{"formula": "initially bare (111) surface of Cu2O after replacing 4.8 O per nm² with 2 Cl each", "case": "1.24 nm² supercell", "xc": "HSE06//r2SCAN+rVV10", "remark": "a rebuilt layer, which a real surface needn't reach", "E_VBM − E_vac for the upper half of the slab [eV]": -6.73, "LUMO level of the upper half of the slab relative to vacuum [eV]": -4.23}
{"formula": "silicon (111) surface, initially bare with a (2×2) adatom and rest-atom structure, with 3.9 × 10¹⁴ I atoms/cm² adsorbed", "case": "1.53 nm² supercell", "xc": "r2SCAN+rVV10", "remark": "a rebuilt layer, which a real surface needn't reach; this method missed its lab check on level shifts", "E_VBM − E_vac for the upper half of the slab [eV]": -5.43, "LUMO level of the upper half of the slab relative to vacuum [eV]": -4.24}
{"formula": "diamond(111), with one H on each top C atom, after adsorbing 18.3 O per nm²", "case": "0.88 nm² supercell", "xc": "HSE06//r2SCAN+rVV10", "remark": "r2SCAN+rVV10 missed its lab check on level shifts", "E_VBM − E_vac for the upper half of the slab [eV]": -5.62}
{"formula": "clean GeO2(110) (rutile)", "case": "1.07 nm² supercell", "xc": "r2SCAN+rVV10", "remark": "sensitive to the slab's thickness", "E_VBM − E_vac for the upper half of the slab [eV]": -8.28, "LUMO level of the upper half of the slab relative to vacuum [eV]": -5.98}
{"formula": "initially bare tetragonal SrTiO3(001), TiO2-ended, after replacing 2.5 O per nm² by 2 Cl each", "case": "1.21 nm² cell", "xc": "r2SCAN+rVV10", "E_VBM − E_vac for the upper half of the slab [eV]": -7.90, "LUMO level of the upper half of the slab relative to vacuum [eV]": -5.59}
{"formula": "S-covered 4H-SiC(11-20) (bare starting surface, 3.7 S nm⁻²)", "case": "1.07 nm² supercell", "xc": "HSE06//r2SCAN+rVV10", "remark": "r2SCAN+rVV10 missed its lab check on level shifts", "E_VBM − E_vac for the upper half of the slab [eV]": -5.95, "LUMO level of the upper half of the slab relative to vacuum [eV]": -3.69}
{"formula": "initially bare β-Si3N4(10-10), after adsorbing 6.8 HBr per nm²", "case": "1.32 nm² cell", "xc": "HSE06//r2SCAN+rVV10", "remark": "a rebuilt layer, which a real surface needn't reach", "E_VBM − E_vac for the upper half of the slab [eV]": -6.96, "LUMO level of the upper half of the slab relative to vacuum [eV]": -2.03}
{"formula": "surface formed by adsorbing HBr on bare GaAs(110) at an areal density of 0.7 nm⁻²", "case": "1.35 nm² supercell", "xc": "HSE06//r2SCAN+rVV10", "remark": "r2SCAN+rVV10 missed its lab check on level shifts", "E_VBM − E_vac for the upper half of the slab [eV]": -5.59, "LUMO level of the upper half of the slab relative to vacuum [eV]": -4.11}
{"formula": "Ge(111):H (1 ML H on the top Ge atoms) after adsorption of 0.8 O per nm²", "case": "1.25 nm² supercell", "xc": "r2SCAN+rVV10", "remark": "this method missed its lab check on level shifts", "E_VBM − E_vac for the upper half of the slab [eV]": -4.59, "LUMO level of the upper half of the slab relative to vacuum [eV]": -3.80}